NaSnN (sodium tin nitride) in R3m; r2SCAN+rVV10; compression modulus 61 GPa
Mn-Co-Al-Sn compound Mn₂Co₄AlSn in R3̄m; r²SCAN; volume 12 Å³/atom